{"compound": "Ca3Zn3BiSb2H3", "space_group": "R3", "method": "DD-RSH-CAM", "computed band gap [eV]": 1.48}
{"compound": "NbRh3", "space_group": "Pm-3m", "method": "LDA+SOC", "computed band gap [eV]": 0.00}
{"compound": "normal spinel MgAl2O4", "method": "B1WC", "computed band gap [eV]": 7.01}
{"compound": "HgZn5S4Te2", "space_group": "Cm", "method": "r²SCAN+rVV10", "computed band gap [eV]": 0.93}
{"compound": "TaAs", "space_group": "I4_1md", "system": "ε_[001] = +1.5%, uniaxial", "method": "AM05", "computed band gap [eV]": 0.00}
{"compound": "Ga2AlNAs2", "space_group": "I-4m2", "system": "at 5 GPa", "method": "DFT (r2SCAN)", "computed band gap [eV]": 0.46}
{"compound": "SnSi5C6", "space_group": "P3m1", "system": "-1.6% biaxial strain in the (0001) plane", "method": "TASK", "computed band gap [eV]": 1.17}
{"compound": "NaY2AgSe4", "space_group": "P2/m", "system": "ε_[010] = -1%, uniaxial", "method": "HLE17", "computed band gap [eV]": 2.27}
{"compound": "Sb2SnSe5", "space_group": "P1", "method": "evGW@r²SCAN", "computed band gap [eV]": 2.61}
{"compound": "NaGaSiO4", "space_group": "I-4", "method": "hybrid DFT (HSE06)", "computed band gap [eV]": 5.97}
{"compound": "ordered In0.5Al0.5P0.75Sb0.25", "space_group": "R3m", "method": "DFT (r2SCAN)", "computed band gap [eV]": 0.86}
{"compound": "Li2YSbTe2Se2", "space_group": "P2/m", "method": "hybrid DFT (HSE06)", "computed band gap [eV]": 1.09}